Compound & Space group & System & Theory & Remark & Result \\
\hline
LaY3LuP5 & Cm & - & HSE06 & - & electronic density of states near the Fermi level (within about 0.4 eV) 0.056 states/eV per atom \\
L21 FeCo2Ge & - & substitutional lead impurity at the germanium site (Pb_Ge), Pb doping level: 12.5% & WC & - & electronic density of states near the Fermi level (within about 0.4 eV) 1.119 states/eV per atom; spin polarization near the Fermi level -64.82 %; net μ_spin per cell 43.21 μB; highest spin magnetic moment among all atomic sites 2.809 μB \\
tungsten aluminum oxide (WAlO$_{4}$) & Cmmm, orthorhombic & substitutional Br impurity at the W site, site fraction 1/4 & LDA & doubtful: the average over energy may be far from the value at the Fermi level itself, and can even change the other way & electronic density of states near the Fermi level (within about 0.4 eV) 0.224 states/eV per atom \\
Ti4GeN3 & P63/mmc & substitutional indium impurity at the germanium site (In_Ge), In doping level: 16.7% & r2SCAN & - & electronic density of states near the Fermi level (within about 0.4 eV) 0.428 states/eV per atom \\
MnCoPd6 & P4/mmm & neutral oxygen interstitial (O_i), 32 atoms per supercell & HSE06 & - & electronic density of states near the Fermi level (within about 0.4 eV) 0.450 states/eV per atom; spin polarization near the Fermi level -42.29 %; highest spin magnetic moment among all atomic sites 4.392 μB \\
Y2NiGe2 & C2/m & - & OFR2 & - & electronic density of states near the Fermi level (within about 0.4 eV) 0.635 states/eV per atom \\
TaCo3 & I4/mmm & - & r2SCAN & - & electronic density of states near the Fermi level (within about 0.4 eV) 0.863 states/eV per atom; spin polarization near the Fermi level -65.10 %; highest spin magnetic moment among all atomic sites 1.258 μB \\
Ti2MoNi9 & P4/mmm & neutral antisite nickel on the titanium sublattice (Ni_Ti), 48 atoms per supercell & r2SCAN & - & electronic density of states near the Fermi level (within about 0.4 eV) 0.929 states/eV per atom \\